Simulation summary

Calculations on an As atom (bonded to 2 Al at 2.48 Å and 2 In at 2.62 Å; 8.1 Å into the In0.5Al0.5As from the interface) in a stack of fully strained In$_{0.5}$Al$_{0.5}$As epilayer on In$_{0.5}$Ga$_{0.5}$As(001) with HSE (remark: one small model of the interface; the alloy is an ordered stand-in) yield an intrinsic-atomic-orbital (IAO) charge of As (ground state) of -0.30 e.